Calculated properties

aqueous cleavage of the Si-O bond of Si(CH2SiH3)(OH)2-OSiH3 (a cluster model of a low-k film or a silane's monolayer) by HF with H3O⁺, 3 additional explicit water molecules, 1 M preassociated etchant, associative pathway / r2SCAN-D4/SMD//B3LYP-D4 (remark: this method missed its lab check) / ΔG(separated reactants → reactant complex) at 25 °C 14.9 kJ/mol / free energy of activation from the separated reactants to the first transition state at 25 °C (Si–F bond formation with 3 hydrogen transfers) 70.8 kJ/mol / G_rel of the 1st intermediate (adduct, T = 25 °C, referenced to separated reactants) 31.3 kJ/mol / Gibbs free energy of the second intermediate (adduct) relative to the separated reactants at 25 °C 26.4 kJ/mol / relative Gibbs energy of the third transition state (hydrogen transfer, 25 °C, separated reactants = 0) 46.6 kJ/mol / Gibbs free energy of the third intermediate (adduct) relative to the separated reactants at 25 °C 45.3 kJ/mol
the aqueous cleavage of the Si-O bond of Si(OH)3-OH by acid hydrolysis with H3O⁺, 3 further explicit waters, etchant at 1 mol/L, associative path / DLPNO-CCSD(T)/CBS//B3LYP-D4 plus ωB97M-V/SMD solvation (remark: this method missed its lab check; probably too high, as the hydronium must stay beside the bond) / ΔG(separated reactants → reactant complex) at 25 °C 33.2 kJ/mol / first transition-state free energy with respect to infinitely separated reactants (silicon–oxygen bond formation and hydrogen transfer, 25 °C) 72.2 kJ/mol / Gibbs free energy of the intermediate (adduct) relative to the separated reactants at 25 °C 64.7 kJ/mol / ΔG_TS2 (Si-O breaking + H transfer, T = 25 °C, relative to the free reactants) 71.3 kJ/mol / ΔG of the product complex vs. separated reactants (25 °C) 31.7 kJ/mol